rock-salt lanthanum bismuthide by DFT (PBEsol) → net moment 0.0 μB per atom